Simulation summary

We ran PET-OMat-S (machine-learned potential) on AlAsIn3Sb3 (R3m) and found that its volume per atom is 26.3 Å3/atom.